At the DFT-r2SCAN level, Ca<sub>2</sub>BN<sub>2</sub>Cl in Pnma shows an ε<sub>elec</sub> from r2SCAN of 3.50.
According to DFT-r2SCAN, GaAcO<sub>3</sub> in Pm-3m has an ε<sub>elec</sub> from r2SCAN of 4.49.
According to DFT-r2SCAN, paraelectric Al<sub>2</sub>BaO<sub>4</sub> has an ε<sub>elec</sub> from r2SCAN of 2.86.
At the DFT-r2SCAN level, Al<sub>2</sub>Ca<sub>5</sub>Sb<sub>6</sub> in Pbam shows an ε<sub>elec</sub> from r2SCAN of 11.85.
At the DFT-r2SCAN level, In<sub>2</sub>O<sub>5</sub>P in C2/m shows an ε<sub>elec</sub> from r2SCAN of 3.83.
According to DFT-r2SCAN, CdAlSbTe in R3m has an ε<sub>elec</sub> from r2SCAN of 9.03.
At the DFT-r2SCAN level, double perovskite CdSr<sub>2</sub>TeO<sub>6</sub> shows an ε<sub>elec</sub> from r2SCAN of 3.84.
At the DFT-r2SCAN level, Zn5TeSe4 in I-4m2 shows an ε<sub>elec</sub> from r2SCAN of 6.73.
According to DFT-r2SCAN, Rb2HgSnTe4 in I-42m has an ε<sub>elec</sub> from r2SCAN of 7.05.
At the DFT-r2SCAN level, Zr<sub>2</sub>Ba<sub>3</sub>O<sub>7</sub> in I4/mmm shows an ε<sub>elec</sub> from r2SCAN of 4.27.
At the DFT-r2SCAN level, PdSr<sub>2</sub>O<sub>3</sub> in Immm shows an ε<sub>elec</sub> from r2SCAN of 5.08.
According to DFT-r2SCAN, WZrSc<sub>2</sub>O<sub>8</sub> in I-4 has an ε<sub>elec</sub> from r2SCAN of 5.01.
According to DFT-r2SCAN, BaAs<sub>2</sub> in Pc has an ε<sub>elec</sub> from r2SCAN of 12.04.